Compound; Space group; Case; Method; Result
PtAu2F8; P-1; at 300 K; r2SCAN+rVV10; "median speed of heat-carrying phonons along the lowest-κ direction 1.1 km s⁻¹; median τ of heat-carrying phonons along the direction of lowest κ 8.3 ps"
CaBiRuO6; #163; T/K = 300; r2SCAN meta-GGA; "median group speed of heat-carrying modes in the direction of best heat conduction 2.3 km s⁻¹; median relaxation time of heat-carrying phonons along the highest-κ direction 15 ps"
CsVOF3; #55; T/K = 300; r2SCAN+U; "median speed of heat-carrying phonons along the lowest-κ direction 1.3 km s⁻¹; median τ of heat-carrying phonons along the direction of lowest κ 7.4 ps"
Sn3Se2S2; C2/m; at 300 K; r2SCAN+rVV10; "median speed of heat-carrying phonons along the lowest-κ direction 1.2 km s⁻¹; median τ of heat-carrying phonons along the direction of lowest κ 16 ps"